First-principles data

Rh<sub>6</sub>SrAs<sub>4</sub> (No. 187) by r²SCAN -> unscreened free-carrier plasma energy ħω_p 3.02 eV, solar absorptance of an opaque sample 47 %, daylight transmittance of a 10 nm film 20 %, average interband contribution to Im(ε) in the 800–2500 nm range 26
Ta<sub>4</sub>BSe<sub>5</sub> (No. 12) by r²SCAN -> unscreened free-carrier plasma energy ħω_p 2.30 eV, minimum unscreened ħω_p over polarizations 0.81 eV, lowest plasmon frequency 21.45 eV, solar absorptance of an opaque sample 57 %, daylight transmittance of a 10 nm film 27 %, bandwidth of hyperbolic dispersion 0.50 eV
ZnCu<sub>2</sub>Ba<sub>3</sub> (No. 123) by r²SCAN -> unscreened free-carrier plasma energy ħω_p 3.97 eV, lowest plasmon frequency 8.28 eV, solar absorptance of an opaque sample 44 %, daylight transmittance of a 10 nm film 42 %, bandwidth of hyperbolic dispersion 0.00 eV, average interband contribution to Im(ε) in the 800–2500 nm range 12
CuNiMgY (No. 216) by r²SCAN -> unscreened free-carrier plasma energy ħω_p 5.73 eV, lowest plasmon frequency 12.71 eV, plasmonic quality factor −ε<sub>1</sub>/ε<sub>2</sub> at 633 nm 0.66, solar absorptance of an opaque sample 32 %, daylight transmittance of a 10 nm film 39 %, average interband contribution to Im(ε) in the 800–2500 nm range 25
VNb<sub>4</sub>Ta (No. 164) by r²SCAN -> unscreened free-carrier plasma energy ħω_p 5.15 eV, minimum unscreened ħω_p over polarizations 4.82 eV, lowest plasmon frequency 10.50 eV, plasmonic quality factor −ε<sub>1</sub>/ε<sub>2</sub> at 633 nm 0.29, solar absorptance of an opaque sample 32 %, daylight transmittance of a 10 nm film 21 %
Zn<sub>2</sub>SrSi<sub>2</sub> (No. 129) by r²SCAN -> unscreened free-carrier plasma energy ħω_p 4.92 eV, minimum unscreened ħω_p over polarizations 1.78 eV, lowest plasmon frequency 13.78 eV, solar absorptance of an opaque sample 46 %, daylight transmittance of a 10 nm film 22 %, bandwidth of hyperbolic dispersion 0.53 eV
Ga<sub>12</sub>AuY<sub>3</sub> (No. 123) by r²SCAN -> unscreened free-carrier plasma energy ħω_p 4.93 eV, minimum unscreened ħω_p over polarizations 3.45 eV, lowest plasmon frequency 14.02 eV, plasmonic quality factor −ε<sub>1</sub>/ε<sub>2</sub> at 633 nm 0.42, solar absorptance of an opaque sample 28 %, daylight transmittance of a 10 nm film 11 %
InAu<sub>3</sub>Ba<sub>2</sub> (No. 69) by r²SCAN -> unscreened free-carrier plasma energy ħω_p 3.45 eV, minimum unscreened ħω_p over polarizations 2.73 eV, lowest plasmon frequency 7.10 eV, plasmonic quality factor −ε<sub>1</sub>/ε<sub>2</sub> at 633 nm 0.55, solar absorptance of an opaque sample 42 %, daylight transmittance of a 10 nm film 42 %
Al<sub>4</sub>Rh<sub>5</sub>Mn (No. 123) by r²SCAN -> unscreened free-carrier plasma energy ħω_p 4.09 eV, minimum unscreened ħω_p over polarizations 3.64 eV, lowest plasmon frequency 19.65 eV, solar absorptance of an opaque sample 46 %, daylight transmittance of a 10 nm film 27 %, bandwidth of hyperbolic dispersion 0.00 eV
Sr2MgAg3Al4 (P-4m2) by r²SCAN -> unscreened free-carrier plasma energy ħω_p 5.47 eV, minimum unscreened ħω_p over polarizations 4.60 eV, lowest plasmon frequency 10.99 eV, plasmonic quality factor −ε<sub>1</sub>/ε<sub>2</sub> at 633 nm 1.0, solar absorptance of an opaque sample 30 %, daylight transmittance of a 10 nm film 41 %
NdFeSi (P4/nmm) by r²SCAN -> unscreened free-carrier plasma energy ħω_p 2.04 eV, lowest plasmon frequency 15.28 eV, solar absorptance of an opaque sample 49 %, daylight transmittance of a 10 nm film 35 %, average interband contribution to Im(ε) in the 800–2500 nm range 32
Ca2Pt7CuP3 (I-4m2) by r²SCAN -> unscreened free-carrier plasma energy ħω_p 2.94 eV, minimum unscreened ħω_p over polarizations 1.58 eV, lowest plasmon frequency 15.89 eV, plasmonic quality factor −ε<sub>1</sub>/ε<sub>2</sub> at 633 nm 0.25, solar absorptance of an opaque sample 41 %, daylight transmittance of a 10 nm film 26 %
Rh<sub>9</sub>WTi<sub>2</sub> (No. 123) by r²SCAN -> unscreened free-carrier plasma energy ħω_p 5.44 eV, minimum unscreened ħω_p over polarizations 5.20 eV, lowest plasmon frequency 9.56 eV, solar absorptance of an opaque sample 34 %, daylight transmittance of a 10 nm film 8 %, bandwidth of hyperbolic dispersion 0.00 eV
Zr3TiCu2 (P4mm) by r²SCAN -> unscreened free-carrier plasma energy ħω_p 3.24 eV, minimum unscreened ħω_p over polarizations 2.61 eV, lowest plasmon frequency 15.62 eV, plasmonic quality factor −ε<sub>1</sub>/ε<sub>2</sub> at 633 nm 0.05, solar absorptance of an opaque sample 38 %, daylight transmittance of a 10 nm film 17 %
PaLaPbO<sub>2</sub> (No. 107) by r²SCAN -> unscreened free-carrier plasma energy ħω_p 2.97 eV, minimum unscreened ħω_p over polarizations 1.17 eV, lowest plasmon frequency 14.52 eV, solar absorptance of an opaque sample 57 %, daylight transmittance of a 10 nm film 36 %, bandwidth of hyperbolic dispersion 0.15 eV
Zn<sub>3</sub>Pd<sub>2</sub>Sc<sub>3</sub> (No. 189) by r²SCAN -> unscreened free-carrier plasma energy ħω_p 3.80 eV, minimum unscreened ħω_p over polarizations 3.04 eV, lowest plasmon frequency 12.66 eV, plasmonic quality factor −ε<sub>1</sub>/ε<sub>2</sub> at 633 nm 0.39, solar absorptance of an opaque sample 35 %, daylight transmittance of a 10 nm film 30 %